{"compound": "aluminum tin telluride Al₂SnTe", "space_group": "I4̄2d, #122", "system": "carriers: holes, per-atom: 0.05", "method": "DFT-r2SCAN", "superconducting Tc at 0.05 holes/atom (r2SCAN) [K]": 1.8, "r2SCAN-based critical temperature for superconductivity in anisotropic theory under p-type doping of 0.05 holes per atom [K]": 1.8, "λ (r2SCAN, 0.05 holes/atom)": 0.55, "logarithmic average phonon frequency ω_log at 0.05 holes per atom in r2SCAN [meV]": 11.4}
{"compound": "CuAlGeTe4", "space_group": "I-4", "system": "carriers: holes, per-atom: 0.05", "method": "DFT-r2SCAN", "superconducting Tc at 0.05 holes/atom (r2SCAN) [K]": 0.0, "r2SCAN-based critical temperature for superconductivity in anisotropic theory under p-type doping of 0.05 holes per atom [K]": 0.0, "λ (r2SCAN, 0.05 holes/atom)": 0.24, "logarithmic average phonon frequency ω_log at 0.05 holes per atom in r2SCAN [meV]": 9.2}
{"compound": "GaInAsP", "space_group": "R3m, #160", "system": "carriers: holes, per-atom: 0.05", "method": "DFT-r2SCAN", "superconducting Tc at 0.05 holes/atom (r2SCAN) [K]": 0.0, "r2SCAN-based critical temperature for superconductivity in anisotropic theory under p-type doping of 0.05 holes per atom [K]": 0.0, "λ (r2SCAN, 0.05 holes/atom)": 0.208, "logarithmic average phonon frequency ω_log at 0.05 holes per atom in r2SCAN [meV]": 16.7}
{"compound": "magnesium cadmium zinc selenide Mg₂CdZn₂Se₅", "space_group": "Imm2, #44", "system": "carriers: holes, per-atom: 0.05", "method": "DFT-r2SCAN", "superconducting Tc at 0.05 holes/atom (r2SCAN) [K]": 0.0, "r2SCAN-based critical temperature for superconductivity in anisotropic theory under p-type doping of 0.05 holes per atom [K]": 0.0, "λ (r2SCAN, 0.05 holes/atom)": 0.233, "logarithmic average phonon frequency ω_log at 0.05 holes per atom in r2SCAN [meV]": 9.7}
{"compound": "mercury beryllium telluride Hg₃BeTe₄", "space_group": "I4̄2m, #121", "system": "carriers: holes, per-atom: 0.05", "method": "DFT-r2SCAN", "superconducting Tc at 0.05 holes/atom (r2SCAN) [K]": 0.0, "r2SCAN-based critical temperature for superconductivity in anisotropic theory under p-type doping of 0.05 holes per atom [K]": 0.0, "λ (r2SCAN, 0.05 holes/atom)": 0.207, "logarithmic average phonon frequency ω_log at 0.05 holes per atom in r2SCAN [meV]": 7.8}
{"compound": "InCuSeS", "space_group": "Cc, #9", "system": "carriers: holes, per-atom: 0.05", "method": "DFT-r2SCAN", "superconducting Tc at 0.05 holes/atom (r2SCAN) [K]": 0.0, "r2SCAN-based critical temperature for superconductivity in anisotropic theory under p-type doping of 0.05 holes per atom [K]": 0.0, "λ (r2SCAN, 0.05 holes/atom)": 0.116, "logarithmic average phonon frequency ω_log at 0.05 holes per atom in r2SCAN [meV]": 10.9}
{"compound": "SnCdCu₂Te₂S₂", "space_group": "C2, #5", "system": "carriers: holes, per-atom: 0.05", "method": "DFT-r2SCAN", "superconducting Tc at 0.05 holes/atom (r2SCAN) [K]": 0.0, "r2SCAN-based critical temperature for superconductivity in anisotropic theory under p-type doping of 0.05 holes per atom [K]": 0.0, "λ (r2SCAN, 0.05 holes/atom)": 0.194, "logarithmic average phonon frequency ω_log at 0.05 holes per atom in r2SCAN [meV]": 10.5}